Simulation summary

| formula | case | functional | remark | result |
|---|---|---|---|---|
| cubic zinc-blende GaN with 8.33% of the cations substituted by Zn and 4.17% by Ta | relaxed lattice parameters and positions (zero stress), one Ga₄₂Zn₄Ta₂N₄₈ SQS, no configurational averaging | HSE06 on r2SCAN+rVV10 geometries | this method missed its lab check | calculated band gap (counting any defect levels) 2.2 eV |
| t-phase Hf₀.₅Zr₀.₅O₂ (space group P42/nmc) with 3.12 cation% Te | relaxed lattice parameters and positions (zero stress), one Zr₁₆Hf₁₅TeO₆₄ SQS, no configurational averaging | r2SCAN+rVV10 | not checked against measurements | calculated band gap (counting any defect levels) 3.9 eV |
| layered h-GaN (constrained to planar sheets) | σ = 0 | HSE06 on r2SCAN+rVV10 geometries | this method missed its lab check | calculated band gap 2.8 eV |
| tetragonal (P42/nmc) HfO₂:Sm with Sm at a cation-site fraction of 12.5% and compensating V_O at an O-site fraction of 3.12% | relaxed lattice parameters and positions (zero stress), one Hf₂₈Sm₄O₆₂ SQS, no configurational averaging | DFT (PBEsol) | not checked against measurements; the tetragonal cell is distorted, and is tetragonal only on average; nearer to cubic than to tetragonal; 4f levels left out | calculated band gap (counting any defect levels) 4.2 eV |
| monoclinic (P21/c) HfO2 with Sm on 6.25% of the cation sites and compensating vacancies on 1.56% of the O sites | stress-free, one quasi-random Hf30Sm2O63 cell | DFT-LDA | not checked against measurements; 4f levels left out | calculated band gap (counting any defect levels) 3.8 eV |
| zb-AlN supercell with Zn substituted at 12.5% of the cation positions and 4.17% of the N positions emptied to compensate | relaxed lattice parameters and positions (zero stress), one Al₄₂Zn₆N₄₆ SQS, no configurational averaging | HSE06 on r2SCAN+rVV10 geometries | this method missed its lab check | calculated band gap (counting any defect levels) 2.0 eV |
| polar orthorhombic (Pca21) HfO2 with N on 3.12% of the anion sites and compensating vacancies on 1.56% of the O sites | (111) film at -2% biaxial strain, Hf32O61N2 cell | DFT (PBEsol) | not checked against measurements | calculated band gap (counting any defect levels) 3.5 eV |
| w-GaN:Lu with Lu at 4.17% of cation sites | relaxed lattice parameters and positions (zero stress), one Ga₄₆Lu₂N₄₈ SQS, no configurational averaging | HSE06 on r2SCAN+rVV10 geometries | this method missed its lab check | calculated band gap (counting any defect levels) 3.3 eV |
| Sc,Nb-codoped polar orthorhombic HfO₂ (Pca2₁) with 3.12% Sc and 3.12% Nb on the cation sites | relaxed lattice parameters and positions (zero stress), one Hf₃₀ScNbO₆₄ SQS, no configurational averaging | r2SCAN+rVV10 | not checked against measurements | calculated band gap (counting any defect levels) 3.5 eV |
| wurtzite AlN with Sc on 41.7% of the cation sites | (0001) film at -3% biaxial strain, one quasi-random Al28Sc20N48 cell, lowest unconstrained path found for polarization reversal in 48 formula units | HSE06 on r2SCAN+rVV10 geometries | - | calculated band gap (at the transition state) 4.4 eV |
| perovskite-structured SrTiO₃ | (001) film clamped to the lattice of SrNbO3, space group Ima2 | HSE06 on r2SCAN+rVV10 geometries | not checked against measurements | calculated band gap 4.0 eV |
| w-AlN:Yb with Yb at 8.33% of cation sites | relaxed lattice parameters and positions (zero stress), one Al₄₄Yb₄N₄₈ SQS, no configurational averaging | r2SCAN+rVV10 | the same calculation in HSE06 missed its lab check; 4f levels left out | calculated band gap (counting any defect levels) 4.4 eV |
| w-Ga₀.₇₅Sc₀.₂₅N:In with In at 8.33% of cation sites | 0 GPa, one Ga₃₂Sc₁₂In₄N₄₈ quasirandom supercell, spatially uniform +P to −P switching through P6_3/mmc | HSE06 on r2SCAN+rVV10 geometries | - | calculated band gap (at the transition state) 2.6 eV |
| polar orthorhombic (Pca21) ZrO2 with Ge on 6.25% of the cation sites | (111) film at +1% biaxial strain, one quasi-random Zr30Ge2O64 cell, uniform polarization reversal through the tetragonal structure | HSE06 on r2SCAN+rVV10 geometries | - | calculated band gap (at the transition state) 5.5 eV |
| (100) 180° DW in polar Pca21-phase HfO₂ | tetragonal pattern unchanged across the wall, polar layers staggered by half a cell, nonpolar axes a and b strained by -1.5% and 0%, respectively | r2SCAN+rVV10 | not checked against measurements | calculated band gap (of a single domain, on the supercell's k-mesh) 5.0 eV; calculated band gap (with the walls, on the supercell's k-mesh) 4.9 eV; valence band edge relative to a single domain's 0.06 eV; conduction band edge relative to a single domain's -0.05 eV |
| In,Nb-codoped polar orthorhombic ZrO₂ (Pca2₁) with 12.5% In and 12.5% Nb on the cation sites | zero stress, one Zr₂₄In₄Nb₄O₆₄ SQS supercell, coherent switching path through the t-phase | HSE06 on r2SCAN+rVV10 geometries | - | calculated band gap (at the transition state) 4.7 eV |